Computed values

Compound & System & Functional & Remark & Energy of the molecule beside the bond before it reacts (relative to the free gas and the empty glass) [eV] \\
\hline
porous organosilicate glass (SiCOH) with a CH3:Si ratio of 2:3 (Si27C18O45H54 model) & reaction Si-CH3 + H2O → Si-OH + CH4 of one molecule with one Si-CH3 bond, for one 1.83 Å Si–C bond selected for low transition-state energy, attacked Si coordinated by 3 O and 1 C, leaving C by 3 H and 1 Si, at 110°, 110° and 112° to the breaking bond & r2SCAN on r2SCAN+rVV10 geometries & not checked against measurements; the glass is a bond-switching model & -0.26 \\
a-SiCN:H (39 at.% H, Si36N22C28H54) & reaction Si-H + CH3OH → Si-OCH3 + H2 of one molecule with one Si-H bond, Si–H 1.49 Å, one bond taken as typical, target Si bearing 1 H, 2 N and 1 C, outgoing H linked to 1 Si & r2SCAN on r2SCAN+rVV10 geometries & not checked against measurements; the glass is a bond-switching model & -0.22 \\